At the HSE06 level, Va_{Ti}⁰ in Ti2V3Fe intermetallic (R-3m) (24 atoms per supercell) shows a density of electronic states g(E) within roughly 0.4 eV on either side of the Fermi level of 0.732 states/eV per atom.
According to HSE06, Sc4Pb5Ge3 (scandium lead germanide) (Cm) has an E_form of -0.32 eV/atom.
According to SCAN+rVV10, CaHfSb2 (calcium hafnium antimonide) (R-3m) has a density of electronic states g(E) within roughly 0.4 eV on either side of the Fermi level of 0.217 states/eV per atom.
According to PBEsol, Ti3IrCo2 intermetallic (P4/mmm) has a magnetization M of 0.24 Bohr magnetons per atom.
At the r2SCAN level, Te_{Se}⁰ (site 1 of 2) in PtSeTe (P-3m1) (36-atom supercell, elemental reference states) (remark: doubtful: it includes the strain energy of another functional's geometry) shows an energy of formation of 0.13 eV.
According to SG4, a (101) film of Ag2Cu3 intermetallic (ca. 8 Å thick, outermost silver exchanged for iridium) has a density of electronic states g(E) within roughly 0.2 eV on either side of the Fermi level of 0.588 states/eV per atom.
According to vdW-DF-cx, a sheet of AgP2F12 (P-1) (2 layers) (remark: doubtful: the average over energy may be far from the value at the Fermi level itself, and can even change the other way) has a density of electronic states g(E) within roughly 0.2 eV on either side of the Fermi level of 0.381 states/eV per atom.
At the vdW-DF2 level, the (11-20) surface plane of NaF3 (sodium fluoride) (R-3m) (5.6 Å thin film) shows a VBM depth below vacuum of 8.17 eV.
At the mBEEF level, the (110) surface plane of Hf4FeSi (hafnium iron silicide) (P4/mcc) (9.0 Å thin film) shows a density of electronic states g(E) within roughly 0.2 eV on either side of the Fermi level of 0.941 states/eV per atom.
According to r2SCAN, the (100) surface plane of Nb8Mn intermetallic (I4/mmm) (9.7 Å thin film) has an electron work function of 3.70 eV.
At the r2SCAN level, the (100) surface plane of Sn3O4 (tin oxide) (Pbam) (18.2 Å thin film) (remark: doubtful: it includes the strain energy of another functional's geometry) shows a surface energy of 0.33 J/m^2.
According to PBEsol+U, As substituting for O in VOF2 (P21/c) (1 in 8) has a net spin magnetisation per cell of 11 Bohr magnetons and a max. atomic spin moment m_s of 1.946 Bohr magnetons.
At the HSE06 level, the (11-20) surface of Y2PTe (P63/mmc) (6.1 Å film) (remark: doubtful: it includes the strain energy of another functional's geometry) shows a surface energy of 1.18 J/m^2.
According to vdW-DF3-opt2, the (001) surface of Ag4SiO4 (P42/n) (9.3 Å film) (remark: doubtful: it includes the strain energy of another functional's geometry) has a surface energy of 0.79 J/m^2.
At the r2SCAN level, Au_{Pd}⁰ (site 4 of 5) in MoPd12Au3 intermetallic (P4/mmm) (32 atoms per supercell) shows an average outward breathing displacement of the defect's nearest neighbours of 0.022 Å and a greatest distance moved by any host atom of 0.068 Å.
According to TASK, V_{Se}⁰ in Mo2S2SeTe (P-6m2) (36 atoms per supercell) has a net spin magnetisation per cell of 0.077 Bohr magnetons and a max. atomic spin moment m_s of 0.016 Bohr magnetons.